r²SCAN run on Mg3Ca4 (R-3) finished: average volume per atom = 32.9 A^3/atom
PBEsol run on Si6CSn2Ge3 (C2) finished: average volume per atom = 20.5 A^3/atom